Calculated properties

orthorhombic Ti$_{3}$B$_{4}$ (space group #71), orientation-averaged, single crystal, diffuse surface scattering (p = 0); RPBE + a Boltzmann size-effect model (remark: not checked against measurements; its bulk resistivity comes from a calculation that missed its lab check); resistivity of a 5 nm wide square wire at 295 K 50.2 μΩ-cm; resistivity of a 10 nm wide square wire at 295 K 32.8 μΩ-cm; resistivity of a 20 nm wide square wire at 295 K 24.0 μΩ-cm; resistivity of a 50 nm wide square wire at 295 K 18.8 μΩ-cm
bare Ru(0001), reaction HfCl4 → HfCl3* + Cl* at a full inhibitor layer of HCOOH (bound by HCOOH → CHO2* + ½ H2; 7.6 per nm²), less one molecule per cell,, 1.57 nm² cell; optB88-vdW//r2SCAN+rVV10 (remark: not checked against measurements; the inhibitors move aside, over an unknown barrier); reaction energy before product desorption, relative to the separated reactants -0.60 eV
otherwise hydrogen-covered silicon (110) surface, reaction SiHCl(g) → SiHCl* (addition to dangling bonds; the Si atom bridges the two sites) at two bonded surface atoms (bare Si and bare Si), cell cross-section 1.25 nm² parallel to the surface; rev-vdW-DF2//r2SCAN+rVV10 (remark: not checked against measurements); ΔE$_{rxn}$ from the separated reactants to the product -2.61 eV
amorphous InGaZnO4, Ga atom (bonded to 4 O; 3.92 Å from the defect) at an O vacancy holding one H (charge -1; as H on metal; the missing O was bonded to 1 In and 2 Zn; nearest metals Zn at 1.9 Å, In at 2.2 Å, Zn at 2.4 Å, Ga at 3.0 Å and Zn at 3.5 Å); HSE06 on r2SCAN geometries (remark: such values missed their lab check; a learned potential made the glass; metals trap two of the electrons, and in HSE06 such forms are almost never as stable as charge +1); C_Q (e²qQ/h) of ⁷¹Ga 16.3 MHz
H$_{2}$(ads) → 2 H(ads) on Ir(111); rev-vdW-DF2 (remark: a stray imaginary mode, so a lower structure may lie near; the saddle is mainly another motion than the bond's breaking); length of the breaking H-H bond at the TS 0.76 angstrom; transition-state imaginary-mode wavenumber with immobile slab atoms, sign dropped 268 cm^-1; Q$_{ads}$^TS (Bader, net) 0.01 e; zero-point vibrational energy correction to the forward reaction barrier 0.01 eV
Σ19 (532)[-111] symmetric tilt grain boundary in fcc Au; PBEsol + spin-orbit coupling + Landauer transport (remark: the same calculation in r2SCAN missed its lab check); areal resistance 0.305 fΩ m²; 1 − T̄ (T̄ = mean electron transmission probability) 21.0 %; Landauer conductance per unit area 0.6874 ×10¹⁵ S/m²
clean (001) face of TiSi$_{2}$ in the C54 structure, S atom (bonded to 2 C, and to Ti of the surface) of intact adsorbed thiophene, adsorbed at an areal density of 0.64/nm²; RPBE ΔSCF on r2SCAN+rVV10 geometries (remark: not checked against measurements; the thin slab distorts; the surface is metastable, as it has a lower form); core-level S 2p3/2 binding-energy shift (relative to S bonded to 2 C in gaseous thiophene, after adding the adsorbate-free surface's work function) -2.80 eV
the gas-phase dissociative electron attachment e⁻ + SnF2I → SnFI + F⁻; CCSD(T)//ωB97X-D3(BJ) (remark: not checked against measurements); reaction threshold energy from thermochemistry at 0 K -0.38 eV
gas-phase reaction Cu(hfac)2(thf) → Cu(hfac)2 + THF, hfac: hexafluoroacetylacetonato, thf: tetrahydrofuran; PBE0-D3(BJ); Cu-O internuclear distance to the outgoing ligand in the undissociated reactant 2.302 angstrom; sum of Wiberg-Mayer bond orders to the leaving ligand 0.08; relaxed force constant of the breaking bond 33 N/m; total Bader charge of the departing ligand in the reactant complex 0.04 e; bond snapping energy (electronic, unrelaxed fragments) 69 kJ mol⁻¹
fluorinated monoclinic HfO2(-111), with 18.3 F per nm², reaction Hf* + 4 F* + SiH4(g) → Hf vacancy + HfHF3(g) + SiH3F(g) at a top Hf atom (originally bonded to already come out onto the surface, 6.3 Å from its site, and has 6 F), in a rebuilt form of the surface, 1.31 nm² cell; rev-vdW-DF2//r2SCAN+rVV10 (remark: r2SCAN+rVV10 missed its lab check on which materials etch; the surface has many rebuilt forms, and lower ones may exist; the surface is metastable, as it has a lower form); overall reaction energy, normalised to the number of atoms removed 3.23 eV
Pt in place of one Cu atom in the top plane of the Cu(110) surface; BEEF-vdW on rescaled rev-vdW-DF2 geometries (remark: the same calculation in rev-vdW-DF2 missed its lab check on pure metals); substitution energy E$_{sub}$ (Pt on the Cu site, elemental solid reference states) -0.29 eV; impurity segregation energy, E(this site) − E(same site type 3.7 Å deep) 0.31 eV
O vacancy near the monoclinic-HfO$_{2}$(001)/amorphous-SiO$_{2}$ interface, at a depth of 3.5 Å in amorphous SiO$_{2}$ from interface 2, 2-fold coordinated by Si; HISS (remark: one site in one model; a metastable level in HSE06; the same calculation in HSE06 missed its lab check); (+1/0) charge transition level above the VBM of monoclinic HfO$_{2}$ 1.67 eV